Calculated properties

We ran r2SCAN-D4/SMD//B3LYP-D4 with no outer waters on the aqueous equilibrium [In(H2O)6]³⁺ + C2F3O2⁻ ⇌ [In(C2F3O2)(H2O)5]²⁺ + H2O (ligand, in any protonation state: trifluoroacetate) (remark: the same calculation in ωB97M-V/SMD missed its lab check; the method's mean absolute error on like measurements is 8.8 log units) and found that its log10 of the binding constant at 25 °C is 5.9. When O at a subsurface interstitial site of the Al/Sc-terminated Al$_3$Sc(111) surface (1.1 × 10¹⁴ O atoms/cm², most stable position down to a depth of 2.15 Å) is calculated with BEEF-vdW on rescaled rev-vdW-DF2 geometries (remark: the same calculation in rev-vdW-DF2 missed its lab check on pure metals), the absorption energy (O taken from gaseous H2O minus H2, negative if exothermic) is -0.87 eV and the energy relative to O on the surface is 1.29 eV. We ran scalar-relativistic ωB97M-V on a neutral Ge atom interacting with a neutral Pt atom in vacuum (lowest-energy electronic solution found, vs. two non-interacting atoms) (remark: not checked against measurements; lacks spin-orbit coupling, which matters here) and found that its interaction energy (1 Å apart) is 194.8 eV, its interaction energy (1.1 Å apart) is 121.7 eV, its interaction energy (1.2 Å apart) is 74.82 eV, its interaction energy (1.3 Å apart) is 44.90 eV, its interaction energy (1.4 Å apart) is 25.98 eV and its interaction energy (1.5 Å apart) is 13.97 eV. We ran DD-PBE0 on interstitial H in amorphous In-Ga-Zn oxide (In:Ga:Zn = 1:4:1) (174-atom sample no. 5) (remark: a learned potential made the glass; the activation energy is too high, to judge by measurements) and found that its long-range migration barrier from the deepest site (charge +1) is 1.57 eV. We ran binary-encounter-Bethe (BEB) theory on Hartree-Fock orbitals with an ωB97M-V threshold on gaseous GeCp2 (name: bis(cyclopentadienyl)germanium) (remark: not checked against measurements) and found that its total electron-impact ionization cross section at 8 eV is 0.00209 Å², its total electron-impact ionization cross section at 10 eV is 1.17 Å², its total electron-impact ionization cross section at 12 eV is 3.14 Å², its total electron-impact ionization cross section at 15 eV is 5.82 Å², its total electron-impact ionization cross section at 20 eV is 11.0 Å² and its total electron-impact ionization cross section at 30 eV is 18.7 Å². We ran HSE06 on r2SCAN+rVV10 geometries on charge-compensated Gd-doped tetragonal Hf$_{0.5}$Zr$_{0.5}$O$_2$ (P42/nmc) with Gd on 12.5% of cation sites and vacancies on 3.12% of O sites (-2% biaxial strain relative to the polar phase's (001) plane, lowest-energy orientation for this phase, one Hf$_{14}$Zr$_{14}$Gd$_4$O$_{62}$ SQS cell) (remark: not checked against measurements; the tetragonal cell is distorted, and is tetragonal only on average; nearer to cubic than to tetragonal; 4f levels left out) and found that its calculated band gap (counting any defect levels) is 5.50 eV. When Zn on Si's site in 3C-SiC [F-43m] is calculated with HSE, the distance from the Zn atom to its nearest neighbour, C (charge -2) is 2.04 Å and the displacement of the Zn atom from the lattice site (charge -2) is 0.00 Å. We ran r2SCAN with semicore states on an In atom (bonded to 5 O at 2.05 to 2.59 Å) in amorphous indium-zinc oxide (1:1 In:Zn) (defect-free quenched configuration #2) (remark: such values missed their lab check, which had only other elements; a learned potential made the glass) and found that its quadrupole coupling C_Q of ¹¹⁵In is -224 MHz.